DFT results

r2SCAN gives PtCo2Cu3 (space group P-6m2) (remark: without LO-TO splitting) a highest-frequency Γ mode without LO–TO splitting of 264 cm-1.